DFT results

Within HSE06, cubic Cu3Ir (Pm-3m, cubic) (remark: without LO-TO splitting) is found to have a top zone-centre optical mode of 239 cm-1.
monoclinic La6N4OS (C2/m, monoclinic) was studied in r2SCAN (remark: without LO-TO splitting), where its top zone-centre optical mode equals 397 cm-1.
tetragonal Cd5STe4 (I-4, tetragonal) (strained +1.12% in shear between [001] and [110]) was studied in PET-OMat-S (machine-learned potential) (remark: without LO-TO splitting), where its top zone-centre optical mode equals 235 cm-1.
Within MACE-MPA-0 (machine-learned potential), In4Al2N3P3 (C222) (remark: without LO-TO splitting) is found to have a top zone-centre optical mode of 544 cm-1.